First-principles data

Formula & Space group & Case & Theory & Remark & Result \\
\hline
a-Ga-Zn-O (cation ratio Ga:Zn = 1:5) & - & O atom (bonded to 1 Ga and 2 Zn at 1.81 to 1.98 Å), quenched structure 6, no defects & LAK on r2SCAN geometries & such values missed their lab check; a learned potential made the glass & ¹⁷O QCC (C_Q) 3.71 MHz \\
dinickel silicide & Pnma & Nb_Ni center, most favorable crystallographically distinct site & RPBE on r2SCAN geometries & not checked against measurements & solution energy of Nb relative to bulk Nb and bulk Ni 0.77 eV \\
a-InGaZnO (In:Ga:Zn = 2:3:1) & - & Zn atom (bonded to 4 O; 2.82 Å from the defect) at an O vacancy holding two H (charge 0; as two H on metals; the missing O was bonded to 1 In, 2 Ga and 1 Zn; nearest metals Ga at 2.0 Å, Ga at 2.2 Å, In at 2.3 Å, Zn at 2.8 Å and Ga at 3.4 Å) & LAK on r2SCAN geometries & such values missed their lab check; a learned potential made the glass & electric quadrupole interaction constant C_Q(⁶⁷Zn) 47.0 MHz \\
elemental rhodium & Fm-3m & random substitution of rhodium by sulfur, concentration of 5.8 per 100 host sites & r2SCAN on PBEsol geometries & many defects may have changed form on relaxing & approximate relative contribution of rhodium to the PDOS at EF 99 %; approximate relative contribution of sulfur to the PDOS at EF 1 % \\
P3̅m1 HfS2 with Re at 1.7×10²¹ cm⁻³ on 11.1% of Hf sites & - & bulk layered, fixed cell of the undoped crystal (r2SCAN+rVV10), periodic neutral dopants, -3m site & r2SCAN+rVV10 & not checked against measurements & average bond length around Re 2.464 Å; shift of Re away from its nominal lattice site 0.00 Å; magnetic moment per dopant atom 3 μB; average nearest-neighbor distance of the replaced atom in the undoped crystal 2.539 Å \\
ordered Ga0.75Al0.25P & P-43m & As_Ga center, ordered alloy & r2SCAN with HSE06 band edges & such peaks were too low in GaN & free-to-bound emission peak (radiative hole capture, initial q = 0) 1.03 eV \\
zircon-type hafnium(IV) silicate & - & Si_Hf-Si_Hf, charge +1, spin 1/2, about C1 symmetry, nucleus: Hf with 8 O at 2.07 to 2.30 Å, 4.23 Å from the atom with the most spin & DD-PBE0 on HSE06 geometries & the isotropic part lacks core polarization & Hf-177 isotropic HFCC -1.24 MHz; ¹⁷⁷Hf dipolar HFC A_dip (A∥ = A_iso + 2A_dip) 0.12 MHz \\
gaseous Bi(NH2)2 & - & name: diamidobismuth & G0W0@ωB97X-D3(BJ)//ωB97X-D3(BJ) & not checked against measurements & negative of the energy of occupied level 7 relative to vacuum, counted from the highest, degenerate levels grouped 11.7 eV; negative of the energy of occupied level 8 relative to vacuum, counted from the highest, degenerate levels grouped 12.3 eV; negative of the energy of occupied level 9 relative to vacuum, counted from the highest, degenerate levels grouped 15.7 eV; negative of the energy of occupied level 10 relative to vacuum, counted from the highest, degenerate levels grouped 16.0 eV; negative of the energy of occupied level 11 relative to vacuum, counted from the highest, degenerate levels grouped 17.8 eV; negative of the energy of occupied level 12 relative to vacuum, counted from the highest, degenerate levels grouped 18.5 eV \\
α-cristobalite SiO2(101) with a single-silanol surface concentration of 4.9 × 10¹⁴ cm⁻² & - & reaction O-Ti(C5H5)(NMe2)2* + H2O → O-Ti(C5H5)(NMe2)(OH)* + HNMe2 (co-reactant's ligand exchange; following O-H* + TiCp(NMe2)3 → O-Ti(C5H5)(NMe2)2* + HNMe2; the grafted Ti is bonded to one O of the surface), A_cell = 1.63 nm² & HSE06-D3(BJ)//r2SCAN+rVV10 & - & position of the reacted slab's lowest empty electronic state relative to E_vac after release of any product gas -1.91 eV \\
gas-phase ligand exchange Ni(acac)2 + Si2H6 → NiH(acac) + CH3C(O)CHC(CH3)OSiH2SiH3 & - & acac: acetylacetonate & PW6B95-D3(BJ)//ωB97X-D3(BJ) & not checked against measurements; a ground state's spin is unsure & molar reaction enthalpy ΔrH at T = 298 K 136.0 kJ/mol \\
C_i near SiO2 on polar-face 4H-SiC (model 3) & - & SiO2/4H-SiC(0001) Si-face interface 1, 4.9 Å into the amorphous SiO2, neighbours 1 O, 1 Si at q = +2 and 1 O, 2 Si at q = -1 & TASK & one site in one model; shallow levels aren't counted; includes a wider rearrangement of the stack; the defect moves or rebonds away from this site; its depth differs with its charge & lowest-formation-energy charge state with the Fermi level at the valence band edge of 4H-SiC 2 e; equilibrium charge state at EF = EC in 4H-SiC -1 e \\
antiferrodistortive strontium titanium trioxide & - & Hg_Ti center, net magnetization 1 μB (q = -1), 0 μB (q = -2) & DFT-HSE06 & one charge is never the lowest (negative U); depends on the cell's size; may include a distortion of the host itself & (-/2-) double acceptor level above the valence band 0.98 eV; (-/2-) double acceptor level below the conduction band 2.37 eV \\
the reaction SiH4* → SiH3* + H* on Si-terminated C54-TiSi2(111) precovered with 10.3 CH3 per nm² & - & 1.36 nm² cell & rev-vdW-DF2 & the layer has a lower arrangement that the search missed; the surface itself rearranges; may include a further rebuilding of the surface & Si-H separation at the saddle point for the dissociating bond 1.69 Å; transition-state imaginary-mode wavenumber with immobile slab atoms, sign dropped 234 cm-1; Bader charge on the adsorbate in the transition state (net) -0.34 e; zero-point energy contribution to the forward activation barrier 0.01 eV \\
amorphous InGaZnO4 with 6.9 OH per nm² & - & C atom (bonded to 3 H and C; one of 6 alike) of intact adsorbed SiH2(NHtBu)2, coverage 0.43 per nm² & HSE06 ΔSCF on r2SCAN+rVV10 geometries & its lab check passed, but had no case like this; one small patch, and a learned potential made the glass; the surface is metastable, as it has a lower form; a bond of the surface opens & EB(C 1s) (adsorbate-free surface E_vac = 0, calibrated to one experimental line) 289.70 eV \\
moly disilicide & I4/mmm & vacancy-mediated migration of Ir, starting from an Ir_Si–V_Si pair, whose minimum-energy arrangement puts Ir on the Mo sublattice & PBEsol on r2SCAN geometries & the same calculation in r2SCAN missed its lab check; may not be converged with the cell's size; an upper bound & activation energy for diffusion with a frozen-in vacancy concentration 0.10 eV \\
bilayer of α-In2Se3-type Al2Se3 (fourfold side down) sliding from AbBcA BcCaB to AbBcA CaAbC stacking & - & stacking written from the bottom layer up, anion sites capitalized & DFT (LDA) & not checked against measurements & a (fixed at the monolayer value) 3.711 Å \\
4H-SiC:Pb (P63mc, [Pb] = 3.0×10²¹ cm⁻³, 6.25% of Si sites) & - & periodic neutral impurity centers of 3m symmetry, hexagonal site with a first shell of 4 C, pristine r2SCAN lattice vectors, non-SOC calculation & HSE06 on r2SCAN geometries & not checked against measurements; another form is close in energy, and other methods may prefer it & dopant-induced CB edge shift (host-core reference) 0.165 eV; unfolded spectral weight of the conduction band minimum 92 %; proportion of the CBM wavefunction residing on Pb 4.7 % \\
bare rutile GeO2(110) & - & ordered monolayer of the alcohol C10H5F17O (R-OH → RO* + H*, R = 1H,1H,2H,2H-perfluorodecyl, H* on a surface anion), 3.74 molecules per nm², 2 per cell & r2SCAN+rVV10 on rev-vdW-DF2 geometries & this kind of calculation missed its lab check; sensitive to the slab's thickness; such changes were mostly too negative; protons moved, so the layer isn't quite the equation's product & coating-induced work function change Δφ from the vacuum level shift under flat-band conditions -0.81 eV \\
Sb atom dissolved interstitially in amorphous Ta50C25N25 & - & atom relaxed after insertion at the largest voids, unweighted mean over sites & DFT-r2SCAN & a learned potential made the glass & Bader charge of Sb at the transition state of the easiest hop -0.36 e; Bader volume of Sb at the saddle point of the lowest-barrier hop 23.1 Å³; m_Sb at the transition state (TS) of the lowest-barrier hop 0 μB; closest-atom distance from Sb at the transition state of the lowest-barrier diffusion hop 2.36 Å \\
clean (100)-oriented TiN surface & - & surface Ti atom (bonded to 5 N, and to Cl of the adsorbate; 0.1 Å below the adsorbate-free surface's top heavy atom; one of 2 alike) beside the adsorbed product of the step BCl3 → BCl2* + Cl*, coverage 0.86 × 10¹⁴ cm⁻² & r2SCAN+rVV10 & the product may have lower forms & shortest Ti–N bond length 2.01 Å; max. Ti-N bond distance 2.24 Å; interatomic distance of the Ti-Cl bond (substrate to adsorbate) 2.60 Å \\
GaSb & F-43m & Ge on Sb's site at the Sb core of the 90° Shockley partial, Burgers vector 1/6⟨112⟩, line along ⟨110⟩, glide plane (111), core structure: glide set, with the double-period reconstruction, one defect per 17.3 Å of line & DFT-r2SCAN & - & nearest-neighbour distance of Ge in the bulk, charge state -1 2.46 Å; Lowdin charge of Ge, bulk defect in charge state -1 -0.10 e \\
a-InGaZnO (In:Ga:Zn = 3:2:1) & - & In atom (bonded to 6 O at 2.12 to 2.23 Å), quenched structure 4, no defects & r2SCAN with semicore states & such values missed their lab check, which had only other elements; a learned potential made the glass & quadrupole coupling constant C_Q of ¹¹⁵In 165 MHz \\
reaction cyclo[CCCHCHCH]* → CCHCHCHC* on Al-terminated D023-ZrAl3(110) & - & - & r2SCAN+rVV10//rev-vdW-DF2 & the same calculation in rev-vdW-DF2 missed its lab check & ETS − EIS, with the adsorbed reactant as initial state 1.03 eV \\
rutile SnO2 & P42/mnm & Mo on Sn's site, charge 0, spin 1, about C2h symmetry, nucleus: O with 2 Sn at 2.05 to 2.06 Å and 1 Mo at 2.06 Å, 2.06 Å from the atom with the most spin, mean of 2 alike & PBEsol on HSE06 geometries & not a gapped ground state in this method & isotropic ¹⁷O hyperfine constant A_iso -0.89 MHz; anisotropic ¹⁷O hyperfine coupling constant b (A∥ = a + 2b) -1.25 MHz; nuclear quadrupole coupling constant of ¹⁷O 4.73 MHz; spin-up minus spin-down electron count in the atom's Voronoi cell 0.057 electrons \\